Simulation summary

When MgPtAgIn in F-43m is calculated with DFT-r2SCAN, the R at λ = 450 nm is 49 %, the R at λ = 550 nm is 35 %, the R at λ = 633 nm is 72 % and the R at λ = 650 nm is 76 %.

When Th11Ru12C18 in I-43m is calculated with DFT-r2SCAN, the R at λ = 450 nm is 47 %, the R at λ = 550 nm is 48 %, the R at λ = 633 nm is 51 % and the R at λ = 650 nm is 51 %.

When Y3ScIn4 in P4/mmm is calculated with DFT-r2SCAN, the R at λ = 450 nm is 60 %, the R at λ = 550 nm is 58 %, the R at λ = 633 nm is 58 % and the R at λ = 650 nm is 59 %.

We ran DFT-r2SCAN on BaAu3As in I4mm and found that its R at λ = 450 nm is 50 %, its R at λ = 550 nm is 50 %, its R at λ = 633 nm is 48 % and its R at λ = 650 nm is 49 %.

We ran DFT-r2SCAN on Ca3PdAu2Sn3 in P-62m and found that its R at λ = 450 nm is 49 %, its R at λ = 550 nm is 55 %, its R at λ = 633 nm is 58 % and its R at λ = 650 nm is 59 %.

When HfPd9Zn2 in P4/mmm is calculated with DFT-r2SCAN, the R at λ = 450 nm is 65 %, the R at λ = 550 nm is 63 %, the R at λ = 633 nm is 52 % and the R at λ = 650 nm is 51 %.

We ran DFT-r2SCAN on Y2PtAuAl4 in Amm2 and found that its R at λ = 450 nm is 54 %, its R at λ = 550 nm is 55 %, its R at λ = 633 nm is 56 % and its R at λ = 650 nm is 56 %.

When BiMg2O4 in C2/m is calculated with DFT-r2SCAN, the R at λ = 450 nm is 15 %, the R at λ = 550 nm is 16 %, the R at λ = 633 nm is 12 % and the R at λ = 650 nm is 11 %.

We ran DFT-r2SCAN on Fe7Al4Ge6 in Im-3m and found that its R at λ = 450 nm is 51 %, its R at λ = 550 nm is 56 %, its R at λ = 633 nm is 54 % and its R at λ = 650 nm is 53 %.

When Hf2SnSb3 in P-4m2 is calculated with DFT-r2SCAN, the R at λ = 450 nm is 51 %, the R at λ = 550 nm is 53 %, the R at λ = 633 nm is 50 % and the R at λ = 650 nm is 49 %.

When Mg5Au4Zn4 in I4/m is calculated with DFT-r2SCAN, the R at λ = 450 nm is 79 %, the R at λ = 550 nm is 79 %, the R at λ = 633 nm is 79 % and the R at λ = 650 nm is 79 %.

We ran r²SCAN+rVV10 on La4Bi3As in Cmmm and found that its R at λ = 450 nm is 40 %, its R at λ = 550 nm is 36 %, its R at λ = 633 nm is 34 % and its R at λ = 650 nm is 35 %.